When HCOOH* → CHOH* + O* on Ru(0001) already carrying 11.8 × 10¹⁴ F adatoms/cm² (supercell area of 1.02 nm²) is calculated with RPBE//rev-vdW-DF2, the forward activation barrier from the adsorbed reactant is 2.29 eV, the E_TS − E(separately adsorbed products) is 0.48 eV, the apparent activation energy relative to the gas-phase reactant is 1.80 eV and the TS energy shift, covered minus clean surface, gas-referenced is 1.08 eV.
We ran optB88-vdW//rev-vdW-DF2 on the reaction Si3H8* → SiH3SiH2SiH2* + H* on Si-terminated PtSi(011) (axes b < a < c) precovered with 4.4 PF3 per nm² (supercell area of 1.58 nm²) (remark: the same calculation in rev-vdW-DF2 missed its lab check on clean surfaces' barriers; the layer has a lower arrangement that the search missed; the search may have missed a lower arrangement of the layer; the saddle is mainly another motion than the bond's breaking) and found that its forward activation barrier from the adsorbed reactant is 0.64 eV and its apparent activation energy relative to the gas-phase reactant is -0.10 eV.
We ran RPBE//rev-vdW-DF2 on CH3OH* → CH3O* + H* on Mo(110) precovered with 12.5 CO/nm² (supercell area of 1.12 nm²) (remark: the reactant is unbound in this method, so this means little) and found that its forward activation barrier from the adsorbed reactant is 0.75 eV.
We ran RPBE//rev-vdW-DF2 on the reaction Al(N(CH3)2)3Cl* → Al(N(CH3)2)2Cl* + N(CH3)2* on Al/Cu-terminated θ-CuAl2(101) (remark: the surface itself rearranges; the barrier may be too low, as DFT didn't follow the whole path) and found that its forward activation barrier from the adsorbed reactant is 0.09 eV.
We ran optB88-vdW//rev-vdW-DF2 on the reaction (CH3)3CNH2* → CH3C(CH2)(CH3)NH2* + H* on Ir(111) precovered with 7.8 NH per nm² (1.03 nm² cell) (remark: the same calculation in rev-vdW-DF2 missed its lab check on clean surfaces' barriers; the layer has a lower arrangement that the search missed; the barrier may be too high, as the path starts above the reactants' lowest state; the layer rearranges into a higher form than its reference, and a lower one may exist) and found that its forward activation barrier from the adsorbed reactant is 1.75 eV and its apparent activation energy relative to the gas-phase reactant is 1.00 eV.
When CH2CCH(ads) → CH2C(ads) + CH(ads) on mixed-terminated (Al/Ru) RuAl(110) is calculated with optB88-vdW//rev-vdW-DF2 (remark: the same calculation in rev-vdW-DF2 missed its lab check), the forward activation barrier from the adsorbed reactant is 0.91 eV.
When CH3CH(CH3)O* dissociation to CH3C(CH3)O* and H* on C54-phase TiSi2(131) with mixed Si/Ti termination (indexed with a < b < c) is calculated with rev-vdW-DF2 (remark: this method missed its lab check), the forward activation barrier from the adsorbed reactant is 1.10 eV.
When the reaction Al(CH3CH(CH2)CH3)Cl2* → Al(CH3CH(CH2)CH3)Cl* + Cl* on Al-terminated D023-ZrAl3(110) is calculated with RPBE//rev-vdW-DF2, the forward activation barrier from the adsorbed reactant is 0.07 eV and the apparent activation energy relative to the gas-phase reactant is -0.87 eV.